Simulation summary

According to r²SCAN, Hf3V3Ag4 (Amm2) has a DOS within ~0.4 eV of E_F of 0.901 states/eV per atom.
According to r²SCAN, Fe substituting for Ag in PtAg3 (Pm-3m) (16.7% Fe) has an average nearest-neighbor distance at the 12-coordinate dopant site of 2.840 angstrom and an atomic volume change ΔΩ/Ω_0 of -2.890 %.
According to r²SCAN, a neutral Be monovacancy (V_Be) (next to 2 S and 2 Se) in Be2Zn3SSe4 (Cm) (30 atoms per supercell, pure elements as reference) has a ΔE_f of 3.74 eV.
At the HSE level, an In-on-Au substitution (In_Au) in BaAuZn2Ge (I4mm) (1/5 substitution) shows a DOS within ~0.4 eV of E_F of 0.306 states/eV per atom.
According to DFT-LDA, the SrIr2Si2 (100) surface (I4/mmm) (d_slab = 12.3 Å) has a DOS within ~0.2 eV of E_F of 0.487 states/eV per atom.
According to optB88-vdW, a Si-on-As substitution (Si_As) in AlAs (P4_2/mnm) (1/16 substitution) (remark: doubtful: it includes the strain energy of another functional's geometry) has a ΔE_sub of 2.00 eV.
At the r2SCAN+SOC level, Ru5Pt3 (Cmm2) shows a DOS within ~0.4 eV of E_F of 1.154 states/eV per atom.
According to GGA-PBEsol, the beta-Nb2C (11-20) surface (d_slab = 5.4 Å) has a calculated E_gap of 0.00 eV. Experimentally, bulk NbC0.5 (alloy, orthorhombic) has a band gap of 0 eV (a metal, no gap).
At the AM05 level, Ti5O9 (P-1) shows a DOS within ~0.4 eV of E_F of 0.546 states/eV per atom, a spin polarisation near the Fermi level of 22.18 % and a max. atomic spin moment m_s of 0.465 μ_B.
At the DFT-LDA level, As substituting for S in LaSAt (R-3m) (1 in 8) (remark: doubtful: it includes the strain energy of another functional's geometry) shows a ΔE_sub of 3.44 eV.
At the r²SCAN level, a neutral Y interstitial in Y5InSe4 (I4/m) (30-atom cell) shows a DOS within ~0.4 eV of E_F of 0.410 states/eV per atom.
At the r2SCAN+D4+SOC level, a 2D form of AlAsSiS (P3m1) (3 monolayers) shows a m_e* of 0.69 m₀.